Relaxed structures from a DFT study of a C vacancy near the interface of nitrided SiO2 on the polar faces of 4H-SiC

They can include metastable forms and reference structures, such as a clean host or a free molecule. Learned potentials proposed many of the starting structures, and made any amorphous part.

A periodic cell (C82H3N13O62Si122, charge -1, net moment 1 μB), relaxed in r2SCAN:
282
Lattice="11.0972 0 0 -0.4268 11.089 0 -0.4669 -0.38 26.8402" pbc="T T T"
C 7.994 0.703 0.544
C 2.033 2.062 0.716
C 3.294 7.292 0.702
C 0.215 7.951 0.696
C 10.136 2.942 0.8
C 6.347 6.517 0.762
N 5.015 1.379 0.925
C 1.223 5.061 0.866
N 8.385 8.787 0.891
N 5.416 9.567 0.87
N 2.459 10.251 0.944
N 10.552 10.972 0.901
N 7.105 3.61 0.975
N 4.203 4.287 0.974
N 9.26 5.825 1.01
Si 9.737 1.136 1.314
Si 5.037 7.854 1.29
Si 2.003 8.553 1.342
Si 10.055 9.29 1.307
Si 7.114 10.008 1.262
Si 1.586 0.326 1.368
Si 6.691 1.904 1.357
Si 3.767 2.59 1.367
Si 0.771 3.335 1.431
Si 8.786 4.138 1.441
Si 5.852 4.778 1.444
Si 2.953 5.516 1.432
Si 8.059 7.077 1.411
Si 4.149 10.759 1.368
Si -0.149 6.252 1.475
C 9.694 1.133 3.216
C 6.723 1.857 3.244
C 5.006 7.773 3.202
C 2.004 8.498 3.235
C 10.138 9.239 3.217
C 7.143 10.029 3.189
C 1.589 0.379 3.253
C 3.724 2.592 3.259
C 0.755 3.336 3.295
C 8.844 4.089 3.304
C 5.868 4.828 3.305
C 2.893 5.564 3.296
C -0.107 6.289 3.323
C 7.993 7.057 3.283
C 4.155 10.734 3.251
Si 6.291 0.14 3.884
Si 3.299 0.87 3.897
Si 0.311 1.606 3.891
Si 8.42 2.353 3.897
Si 5.438 3.088 3.904
Si 2.464 3.828 3.917
Si 10.56 4.565 3.935
Si 7.569 5.329 3.93
Si 4.595 6.062 3.911
Si 1.603 6.788 3.918
Si 9.704 7.539 3.918
Si 6.713 8.297 3.867
Si 3.723 9.006 3.871
Si 0.734 9.739 3.884
Si 8.852 10.486 3.858
C 6.295 0.136 5.78
C 3.304 0.872 5.786
C 0.313 1.609 5.778
C 8.429 2.351 5.787
C 5.446 3.09 5.788
C 2.46 3.832 5.795
C 10.565 4.575 5.813
C 7.572 5.324 5.806
C 4.594 6.061 5.793
C 1.603 6.792 5.803
C 9.706 7.537 5.801
C 6.713 8.281 5.77
C 3.727 9.003 5.773
C 0.743 9.736 5.778
C 8.856 10.476 5.764
Si 1.594 0.372 6.404
Si 9.706 1.108 6.404
Si 6.724 1.858 6.42
Si 3.74 2.598 6.415
Si 0.75 3.336 6.418
Si 8.849 4.085 6.418
Si 5.865 4.821 6.426
Si 2.889 5.559 6.42
Si -0.108 6.311 6.435
Si 7.997 7.049 6.427
Si 5.011 7.782 6.42
Si 2.024 8.513 6.434
Si 10.14 9.253 6.435
Si 7.147 9.996 6.414
Si 4.159 10.729 6.414
C 1.595 0.368 8.275
C 9.707 1.101 8.28
C 6.726 1.862 8.302
C 3.745 2.602 8.287
C 0.75 3.337 8.293
C 8.846 4.092 8.286
C 5.863 4.816 8.307
C 2.891 5.556 8.288
C -0.107 6.322 8.316
C 8.004 7.043 8.312
C 5.015 7.773 8.301
C 2.035 8.515 8.323
C 10.151 9.251 8.335
C 7.149 9.99 8.302
C 4.162 10.729 8.299
Si 8.002 0.625 8.942
Si 5.015 1.37 8.935
Si 2.047 2.077 8.897
Si 10.108 2.836 8.878
Si 7.148 3.592 8.942
Si 1.181 5.095 8.908
Si 6.294 6.541 8.942
Si 5.438 9.491 8.946
Si -0.098 -0.108 8.954
Si 4.156 4.325 8.953
Si 9.291 5.809 8.951
Si 3.31 7.271 8.957
Si 0.349 8.031 9.02
Si 8.436 8.767 8.957
Si 2.45 10.245 8.953
C 10.094 2.83 10.723
C 7.998 0.626 10.835
C 5.014 1.382 10.817
C 2.048 2.07 10.755
C 7.154 3.595 10.832
C 1.178 5.103 10.765
C 9.3 5.806 10.847
C 6.307 6.528 10.825
C 3.322 7.241 10.828
C 8.441 8.77 10.845
C 5.427 9.477 10.838
C 2.452 10.274 10.827
C -0.097 -0.102 10.856
C 4.155 4.321 10.857
C 0.381 8.039 10.976
Si 0.739 3.333 11.168
Si 6.71 1.87 11.447
Si 4.155 10.749 11.445
Si 1.602 0.388 11.52
Si 9.716 1.135 11.453
Si 3.711 2.595 11.467
Si 8.879 4.064 11.451
Si 5.872 4.814 11.479
Si 2.856 5.541 11.502
Si -0.09 6.284 11.532
Si 8.005 7.039 11.45
Si 5.011 7.722 11.474
Si 10.15 9.272 11.518
Si 7.127 9.988 11.463
Si 2.189 8.563 11.624
C 0.716 3.32 12.89
C 9.709 1.157 13.349
C 6.669 1.865 13.316
C 7.973 7.042 13.314
C 7.083 9.994 13.349
C 4.115 10.716 13.317
C 3.675 2.59 13.373
C 8.882 4.032 13.367
C 5.887 4.812 13.39
C 2.808 5.475 13.441
C 4.954 7.687 13.373
C 10.065 9.295 13.41
C 1.564 0.417 13.514
C -0.169 6.216 13.465
Si 3.514 8.919 13.605
Si 6.215 0.132 13.944
Si 0.343 1.83 13.915
Si 8.386 2.343 13.929
Si 2.2 3.721 13.899
Si -0.394 4.367 13.917
Si 7.635 5.312 13.925
Si 3.314 0.859 14.001
Si 5.404 3.11 13.985
Si 4.53 5.957 14.043
Si 9.651 7.56 13.973
Si 6.649 8.247 13.969
Si 8.777 10.537 13.959
Si 1.518 6.721 14.129
Si 0.68 9.699 14.1
C 0.718 3.289 15.21
O 3.243 8.873 15.239
H 6.659 8.242 15.452
O 3.62 0.947 15.632
O 8.366 2.179 15.573
O 7.892 5.418 15.551
O 8.53 10.722 15.599
N 6.276 0.393 15.697
O 4.553 5.683 15.696
N 9.463 7.728 15.692
N 5.354 3.092 15.753
N 1.568 6.696 15.922
N 0.639 9.419 15.879
Si 7.897 0.741 16.192
Si 2.03 8.377 16.192
Si 5.033 1.451 16.288
H 0.704 3.261 16.299
Si 8.938 6.274 16.439
Si 4.987 4.488 16.724
O 10.287 5.383 16.746
Si 10.41 8.727 16.741
Si 0.546 6.192 17.212
O 6.082 5.148 17.745
O 2.626 8.461 17.693
O 7.904 0.861 17.776
O 3.88 3.923 17.821
O 8.194 6.732 17.772
O -0.021 7.632 17.764
O 4.882 1.508 17.911
O 9.665 9.616 17.883
Si 6.844 6.327 18.536
O 1.101 5.591 18.641
Si 3.96 2.58 18.734
O 5.948 7.669 18.691
O 0.244 0.608 18.801
O 2.475 1.977 18.937
Si 2.461 8.842 19.241
Si 9.969 10.441 19.228
Si 7.605 0.39 19.277
O 6.022 10.336 19.329
O 2.046 10.403 19.308
Si 1.693 0.713 19.521
Si 5.513 8.835 19.726
O 8.988 -0.206 19.827
O 3.921 8.776 19.926
O 7.398 5.812 19.963
Si 0.655 6.384 20.015
O 1.439 7.827 20.009
O 7.369 1.743 20.131
O 10.111 6.234 20.14
O 4.574 2.792 20.212
O -0.405 9.782 20.566
Si 8.779 5.523 20.758
O 8.902 3.892 20.864
O 1.406 0.837 21.131
O 6.168 8.448 21.15
Si 7.885 2.712 21.331
O 1.171 5.697 21.399
Si 5.095 2.614 21.726
Si 0.193 10.665 21.813
O 6.512 3.391 21.89
O 5.419 1.076 22.154
O 8.559 6.123 22.236
O 7.572 10.412 22.162
O 8.611 1.832 22.489
Si 6.572 9.2 22.503
O 3.961 3.122 22.747
O 10.507 0.057 22.752
O 1.242 9.913 22.799
Si 8.949 0.326 22.986
Si 1.278 5.802 22.998
O 5.289 9.814 23.265
O 7.306 8.153 23.448
Si 5.266 0.247 23.536
O 1.814 4.386 23.541
Si 7.714 6.605 23.501
O 2.339 6.932 23.452
O 6.386 5.693 23.676
O -0.111 6.144 23.741
O 3.704 0.239 23.871
Si 3.166 3.67 24.03
Si 2.023 10.366 24.153
O 8.614 0.014 24.559
O 4.586 7.321 24.694
O 6.134 0.875 24.776
O 4.18 4.686 24.776
Si 5.284 5.861 24.835
O 8.623 6.545 24.818
Si 2.989 7.534 24.793
O 2.571 9.07 24.926
O 1.494 0.135 25.125
O 2.635 2.542 25.062
Si 10.114 6.059 25.103
O -0.057 2.165 25.209
O 8.269 2.368 25.348
Si 7.599 0.866 25.51
O 9.974 4.473 25.459
Si 1.418 1.656 25.683
Si 9.731 2.915 25.824
O 2.527 6.714 26.124
O -0.292 7.15 26.124
O 6.121 5.859 26.21
H 0.797 4.689 26.615

A periodic cell (C82H3N13O62Si122), relaxed in r2SCAN:
282
Lattice="11.0972 0 0 -0.4268 11.089 0 -0.4669 -0.38 26.8402" pbc="T T T"
C 7.993 0.704 0.541
C 2.032 2.062 0.714
C 3.294 7.293 0.698
C 0.216 7.952 0.692
C 10.135 2.943 0.797
C 6.348 6.517 0.758
N 5.015 1.38 0.922
C 1.223 5.061 0.862
N 8.385 8.788 0.888
N 5.416 9.568 0.866
N 2.459 10.252 0.941
N 10.552 10.973 0.898
N 7.105 3.611 0.973
N 4.203 4.287 0.971
N 9.26 5.826 1.007
Si 9.737 1.137 1.307
Si 5.037 7.855 1.282
Si 2.003 8.554 1.335
Si 10.056 9.291 1.3
Si 7.114 10.009 1.254
Si 1.585 0.326 1.361
Si 6.691 1.905 1.351
Si 3.766 2.591 1.36
Si 0.77 3.336 1.425
Si 8.786 4.138 1.434
Si 5.852 4.779 1.438
Si 2.953 5.517 1.425
Si 8.059 7.078 1.404
Si 4.149 10.76 1.361
Si -0.149 6.252 1.469
C 1.589 0.38 3.25
C 9.695 1.134 3.213
C 6.723 1.858 3.241
C 5.006 7.774 3.197
C 2.004 8.499 3.231
C 10.138 9.24 3.212
C 7.143 10.03 3.184
C 4.155 10.735 3.247
C 3.724 2.592 3.256
C 0.755 3.337 3.292
C 8.844 4.09 3.302
C 5.868 4.828 3.303
C 2.893 5.565 3.293
C -0.107 6.289 3.319
C 7.994 7.058 3.279
Si 8.852 10.487 3.849
Si 6.291 0.141 3.875
Si 3.299 0.871 3.888
Si 0.311 1.607 3.884
Si 8.421 2.354 3.89
Si 5.438 3.089 3.897
Si 2.464 3.829 3.91
Si 10.56 4.565 3.928
Si 7.569 5.329 3.923
Si 4.595 6.063 3.903
Si 1.603 6.788 3.909
Si 9.704 7.54 3.909
Si 6.713 8.298 3.858
Si 3.723 9.007 3.861
Si 0.734 9.74 3.875
C 6.296 0.137 5.775
C 3.305 0.873 5.782
C 0.313 1.61 5.775
C 8.43 2.352 5.783
C 5.446 3.091 5.785
C 2.46 3.833 5.792
C 10.565 4.575 5.81
C 7.572 5.324 5.803
C 4.593 6.061 5.789
C 1.603 6.792 5.798
C 9.707 7.537 5.797
C 6.714 8.282 5.765
C 3.728 9.004 5.768
C 0.743 9.736 5.773
C 8.857 10.477 5.759
Si 1.594 0.373 6.392
Si 9.707 1.109 6.395
Si 6.725 1.859 6.41
Si 3.74 2.6 6.406
Si 0.75 3.336 6.41
Si 8.849 4.085 6.409
Si 5.865 4.821 6.416
Si 2.888 5.56 6.41
Si -0.108 6.311 6.424
Si 7.997 7.049 6.416
Si 5.013 7.783 6.407
Si 2.025 8.514 6.418
Si 10.14 9.254 6.422
Si 7.148 9.997 6.402
Si 4.161 10.731 6.401
C 1.596 0.367 8.27
C 9.708 1.101 8.277
C 6.728 1.863 8.299
C 3.744 2.605 8.285
C 0.75 3.336 8.293
C 8.846 4.091 8.283
C 5.86 4.817 8.304
C 2.889 5.558 8.286
C -0.107 6.32 8.311
C 8.004 7.043 8.307
C 5.017 7.775 8.294
C 2.035 8.516 8.315
C 10.151 9.25 8.329
C 7.152 9.991 8.297
C 4.166 10.732 8.293
Si -0.098 -0.11 8.941
Si 8.003 0.626 8.932
Si 5.017 1.375 8.923
Si 2.047 2.076 8.889
Si 10.108 2.835 8.871
Si 7.147 3.593 8.932
Si 4.153 4.328 8.946
Si 1.179 5.092 8.901
Si 9.29 5.808 8.939
Si 6.295 6.541 8.928
Si 3.313 7.274 8.935
Si 8.436 8.766 8.945
Si 5.442 9.494 8.931
Si 2.454 10.247 8.929
Si 0.347 8.03 8.999
C 10.094 2.828 10.722
C 8 0.628 10.832
C 5.015 1.393 10.813
C 2.049 2.06 10.755
C 7.151 3.599 10.828
C 1.173 5.098 10.767
C 9.298 5.805 10.843
C 6.307 6.527 10.817
C 3.331 7.248 10.819
C 8.442 8.766 10.841
C 5.433 9.482 10.83
C 2.465 10.274 10.812
C -0.095 -0.11 10.852
C 4.145 4.331 10.861
C 0.386 8.036 10.969
Si 0.739 3.324 11.164
Si 9.719 1.132 11.444
Si 6.714 1.876 11.44
Si 8.875 4.062 11.441
Si 8.003 7.036 11.441
Si 4.171 10.763 11.423
Si 1.606 0.371 11.501
Si 3.705 2.601 11.462
Si 5.866 4.816 11.472
Si 2.845 5.556 11.491
Si -0.098 6.277 11.518
Si 5.026 7.726 11.454
Si 10.148 9.265 11.505
Si 7.135 9.991 11.453
Si 2.2 8.565 11.553
C 0.722 3.287 12.891
C 9.715 1.144 13.346
C 6.672 1.874 13.312
C 7.955 7.032 13.308
C 7.091 9.996 13.343
C 4.144 10.739 13.304
C 3.66 2.606 13.378
C 8.872 4.024 13.361
C 5.866 4.819 13.387
C 2.77 5.568 13.443
C 4.968 7.699 13.364
C 10.051 9.268 13.409
C 1.596 0.308 13.51
C -0.204 6.194 13.462
Si 3.609 8.966 13.598
Si 6.24 0.149 13.943
Si 0.353 1.784 13.918
Si 8.388 2.336 13.931
Si 2.183 3.74 13.909
Si -0.412 4.328 13.914
Si 7.619 5.304 13.924
Si 3.323 0.856 14.005
Si 5.4 3.115 13.99
Si 4.519 5.974 14.05
Si 9.613 7.539 13.979
Si 6.661 8.253 13.966
Si 8.774 10.533 13.959
Si 1.407 6.73 14.181
Si 0.612 9.607 14.173
C 0.712 3.263 15.213
O 3.163 8.86 15.183
H 6.656 8.245 15.449
O 7.881 5.407 15.547
O 3.633 0.936 15.629
O 8.377 2.171 15.572
O 8.535 10.713 15.598
N 6.286 0.396 15.693
O 4.532 5.683 15.695
N 9.448 7.717 15.697
N 5.354 3.097 15.753
N 1.531 6.716 15.936
N 0.604 9.425 15.93
Si 7.906 0.737 16.202
Si 2.006 8.39 16.226
Si 5.043 1.454 16.294
H 0.695 3.237 16.302
Si 8.919 6.259 16.446
Si 4.978 4.49 16.731
O 10.277 5.374 16.743
Si 10.364 8.718 16.777
Si 0.517 6.19 17.239
O 6.072 5.158 17.742
O 2.642 8.462 17.697
O 7.909 0.855 17.781
O 3.87 3.918 17.815
O 8.182 6.728 17.773
O -0.049 7.627 17.785
O 4.884 1.511 17.911
O 9.622 9.61 17.907
Si 6.833 6.33 18.549
O 1.097 5.588 18.645
Si 3.952 2.577 18.738
O 5.941 7.674 18.694
O 0.238 0.595 18.79
O 2.468 1.968 18.918
Si 9.956 10.445 19.247
Si 7.599 0.4 19.289
Si 2.464 8.843 19.256
O 6.022 10.34 19.329
O 2.038 10.399 19.291
Si 1.686 0.708 19.516
Si 5.517 8.84 19.737
O 8.984 -0.184 19.846
O 3.922 8.783 19.934
O 7.395 5.813 19.967
Si 0.653 6.378 20.032
O 1.44 7.821 20.002
O 7.356 1.758 20.125
O 10.11 6.229 20.14
O 4.561 2.792 20.212
O -0.409 9.78 20.571
Si 8.775 5.525 20.768
O 8.896 3.895 20.869
O 1.405 0.833 21.122
O 6.173 8.449 21.154
Si 7.874 2.719 21.335
O 1.175 5.691 21.405
Si 5.086 2.618 21.729
Si 0.19 10.668 21.818
O 6.5 3.401 21.886
O 5.417 1.081 22.152
O 8.558 6.135 22.238
O 7.573 10.409 22.165
O 8.596 1.833 22.488
Si 6.571 9.201 22.512
O 10.505 0.072 22.748
O 3.949 3.125 22.744
O 1.24 9.914 22.799
Si 8.945 0.33 22.987
Si 1.278 5.802 23.008
O 5.284 9.818 23.262
O 2.341 6.934 23.45
Si 5.262 0.251 23.535
Si 7.712 6.607 23.508
O 7.3 8.155 23.459
O 1.808 4.387 23.554
O 6.388 5.69 23.675
O -0.114 6.149 23.739
O 3.699 0.243 23.865
Si 3.162 3.67 24.035
Si 2.023 10.366 24.154
O 8.613 0.016 24.56
O 4.588 7.32 24.695
O 6.131 0.878 24.774
O 4.182 4.683 24.777
Si 5.285 5.858 24.833
O 8.622 6.546 24.823
Si 2.992 7.536 24.791
O 2.575 9.072 24.924
O 1.492 0.133 25.127
O 2.636 2.539 25.065
Si 10.114 6.06 25.102
O -0.059 2.164 25.206
O 8.267 2.372 25.346
Si 7.596 0.87 25.507
O 9.976 4.475 25.457
Si 1.416 1.655 25.68
Si 9.731 2.916 25.819
O 2.526 6.715 26.121
O -0.289 7.15 26.122
O 6.123 5.856 26.208
H 0.798 4.689 26.612

A periodic cell (C82H3N13O62Si122, charge +1, net moment 1 μB), relaxed in r2SCAN:
282
Lattice="11.0972 0 0 -0.4268 11.089 0 -0.4669 -0.38 26.8402" pbc="T T T"
C 7.991 0.703 0.545
C 2.03 2.061 0.717
C 3.292 7.291 0.7
C 0.214 7.951 0.695
C 10.134 2.941 0.799
C 6.347 6.516 0.76
N 5.012 1.379 0.926
C 1.221 5.06 0.866
N 8.383 8.787 0.891
N 5.413 9.567 0.869
N 2.457 10.251 0.945
N 10.55 10.972 0.902
N 7.102 3.609 0.976
N 4.2 4.286 0.975
N 9.258 5.825 1.012
Si 9.735 1.136 1.307
Si 5.035 7.854 1.281
Si 2.001 8.553 1.335
Si 10.053 9.29 1.299
Si 7.112 10.009 1.253
Si 1.583 0.325 1.361
Si 6.688 1.903 1.351
Si 3.764 2.59 1.359
Si 0.768 3.334 1.426
Si 8.784 4.137 1.433
Si 5.849 4.777 1.437
Si 2.951 5.516 1.426
Si 8.057 7.077 1.404
Si 4.147 10.759 1.36
Si -0.151 6.251 1.47
C 9.692 1.133 3.216
C 6.72 1.856 3.244
C 5.003 7.773 3.201
C 2.001 8.498 3.235
C 10.135 9.239 3.216
C 7.14 10.028 3.188
C 1.586 0.378 3.253
C 3.721 2.591 3.259
C 0.753 3.335 3.296
C 8.841 4.089 3.304
C 5.865 4.827 3.305
C 2.89 5.564 3.296
C -0.11 6.288 3.323
C 7.99 7.057 3.283
C 4.152 10.734 3.251
Si 8.849 10.486 3.846
Si 6.288 0.14 3.874
Si 3.296 0.87 3.887
Si 0.308 1.606 3.883
Si 8.417 2.353 3.888
Si 5.435 3.088 3.895
Si 2.462 3.828 3.91
Si 10.557 4.563 3.925
Si 7.566 5.328 3.921
Si 4.592 6.062 3.902
Si 1.6 6.787 3.907
Si 9.701 7.539 3.907
Si 6.71 8.297 3.857
Si 3.72 9.006 3.86
Si 0.731 9.739 3.873
C 6.291 0.136 5.78
C 3.301 0.872 5.786
C 0.31 1.608 5.779
C 8.426 2.351 5.786
C 5.443 3.09 5.788
C 2.457 3.833 5.797
C 10.561 4.573 5.812
C 7.569 5.323 5.806
C 4.59 6.061 5.793
C 1.599 6.791 5.802
C 9.702 7.536 5.799
C 6.709 8.281 5.77
C 3.724 9.003 5.773
C 0.739 9.736 5.777
C 8.852 10.477 5.761
Si 1.592 0.372 6.39
Si 9.702 1.108 6.391
Si 6.721 1.859 6.407
Si 3.737 2.599 6.403
Si 0.747 3.335 6.406
Si 8.845 4.084 6.405
Si 5.862 4.82 6.413
Si 2.886 5.56 6.408
Si -0.113 6.309 6.417
Si 7.993 7.048 6.412
Si 5.008 7.782 6.407
Si 2.021 8.513 6.414
Si 10.135 9.254 6.415
Si 7.143 9.996 6.399
Si 4.156 10.729 6.4
C 1.594 0.367 8.276
C 9.703 1.102 8.278
C 6.723 1.862 8.302
C 3.742 2.603 8.289
C 0.747 3.336 8.296
C 8.842 4.09 8.285
C 5.859 4.816 8.307
C 2.887 5.559 8.293
C -0.112 6.317 8.31
C 7.999 7.043 8.311
C 5.01 7.774 8.304
C 2.028 8.514 8.322
C 10.144 9.252 8.327
C 7.146 9.99 8.301
C 4.159 10.73 8.301
Si -0.104 -0.108 8.933
Si 7.998 0.626 8.928
Si 5.013 1.372 8.922
Si 2.045 2.078 8.883
Si 10.104 2.836 8.866
Si 7.144 3.592 8.929
Si 4.154 4.326 8.94
Si 1.176 5.092 8.894
Si 9.285 5.807 8.934
Si 6.291 6.54 8.928
Si 3.305 7.275 8.937
Si 8.43 8.767 8.939
Si 5.437 9.493 8.93
Si 2.448 10.243 8.93
Si 0.334 8.028 8.98
C 10.092 2.83 10.722
C 7.996 0.627 10.833
C 5.01 1.384 10.819
C 2.049 2.064 10.756
C 7.149 3.597 10.831
C 1.173 5.099 10.767
C 9.295 5.804 10.846
C 6.303 6.528 10.823
C 3.315 7.253 10.845
C 8.436 8.769 10.843
C 5.427 9.48 10.835
C 2.453 10.263 10.836
C -0.1 -0.104 10.851
C 4.149 4.327 10.861
C 0.36 8.033 10.955
Si 0.735 3.325 11.156
Si 9.712 1.136 11.436
Si 6.711 1.874 11.439
Si 8.872 4.062 11.436
Si 8.002 7.038 11.438
Si 7.129 9.992 11.448
Si 4.167 10.755 11.426
Si 1.598 0.385 11.485
Si 3.709 2.598 11.457
Si 5.869 4.815 11.471
Si 2.848 5.542 11.481
Si -0.098 6.274 11.503
Si 5.022 7.728 11.454
Si 2.134 8.549 11.531
Si 10.138 9.274 11.488
C 0.723 3.301 12.887
C 9.712 1.151 13.345
C 6.671 1.87 13.314
C 7.972 7.04 13.309
C 7.089 9.994 13.342
C 4.131 10.721 13.315
C 3.675 2.596 13.376
C 8.879 4.031 13.365
C 5.882 4.817 13.39
C 2.809 5.509 13.442
C 4.959 7.693 13.368
C 10.072 9.285 13.405
C 1.591 0.372 13.514
C -0.173 6.216 13.462
Si 3.615 8.957 13.65
Si 0.332 1.817 13.915
Si 8.384 2.34 13.935
Si 2.196 3.698 13.905
Si -0.411 4.33 13.914
Si 7.63 5.31 13.927
Si 6.239 0.147 13.951
Si 3.336 0.867 14.014
Si 5.412 3.115 13.998
Si 9.631 7.552 13.985
Si 6.666 8.254 13.969
Si 8.762 10.547 13.958
Si 4.546 5.958 14.061
Si 1.464 6.525 14.22
Si 0.555 9.808 14.182
C 0.716 3.272 15.216
O 3.172 8.823 15.218
O 7.885 5.414 15.549
H 6.654 8.244 15.451
O 3.635 0.936 15.636
O 8.378 2.172 15.574
O 8.537 10.717 15.595
N 6.285 0.395 15.697
O 4.538 5.681 15.701
N 9.449 7.723 15.695
N 5.357 3.097 15.758
N 1.547 6.692 15.941
N 0.627 9.393 15.867
Si 7.906 0.74 16.212
Si 5.046 1.456 16.307
H 0.7 3.242 16.304
Si 2.019 8.367 16.253
Si 8.912 6.269 16.455
Si 4.989 4.489 16.746
O 10.272 5.386 16.749
Si 10.369 8.722 16.76
Si 0.514 6.183 17.259
O 6.087 5.163 17.741
O 2.633 8.45 17.718
O 7.905 0.855 17.786
O 3.878 3.92 17.822
O 8.176 6.756 17.772
O -0.013 7.647 17.756
O 4.888 1.514 17.918
O 9.673 9.643 17.879
Si 6.832 6.341 18.561
O 1.098 5.591 18.655
O 5.926 7.675 18.699
O 0.234 0.622 18.808
Si 3.958 2.58 18.755
O 2.474 1.971 18.924
Si 7.594 0.391 19.297
Si 2.456 8.846 19.282
O 6.007 10.343 19.325
O 2.026 10.4 19.279
Si 9.967 10.456 19.251
Si 1.688 0.717 19.531
Si 5.51 8.843 19.747
O 8.974 -0.225 19.828
O 3.915 8.786 19.95
O 7.403 5.82 19.968
O 1.429 7.819 20.013
O 7.372 1.75 20.132
O 10.112 6.229 20.137
Si 0.654 6.371 20.057
O 4.572 2.796 20.221
O -0.398 9.787 20.568
Si 8.779 5.523 20.777
O 8.9 3.895 20.866
O 1.419 0.832 21.136
O 6.179 8.454 21.155
Si 7.882 2.717 21.344
O 1.179 5.68 21.418
Si 5.093 2.62 21.743
Si 0.197 10.667 21.829
O 6.509 3.4 21.889
O 5.42 1.082 22.158
O 8.563 6.133 22.244
O 7.573 10.418 22.163
O 8.608 1.836 22.495
Si 6.577 9.205 22.517
O 10.507 0.069 22.749
O 3.952 3.129 22.75
O 1.243 9.906 22.804
Si 8.948 0.331 22.995
Si 1.282 5.797 23.025
O 5.286 9.816 23.264
Si 5.263 0.249 23.54
Si 7.714 6.61 23.513
O 2.345 6.932 23.454
O 7.311 8.159 23.457
O 1.81 4.383 23.57
O 6.388 5.696 23.675
O -0.114 6.149 23.744
O 3.699 0.24 23.866
Si 3.167 3.668 24.046
Si 2.024 10.362 24.16
O 8.613 0.013 24.564
O 4.591 7.32 24.705
O 6.13 0.876 24.779
O 4.187 4.682 24.786
Si 5.288 5.858 24.837
O 8.622 6.547 24.829
Si 2.995 7.534 24.798
O 2.576 9.069 24.933
O 1.491 0.13 25.129
O 2.642 2.534 25.072
Si 10.113 6.059 25.107
O -0.058 2.164 25.207
O 8.266 2.37 25.349
Si 7.596 0.869 25.509
O 9.975 4.474 25.461
Si 1.417 1.653 25.681
Si 9.731 2.915 25.82
O 2.524 6.711 26.125
O -0.289 7.149 26.127
O 6.129 5.855 26.212
H 0.796 4.687 26.616
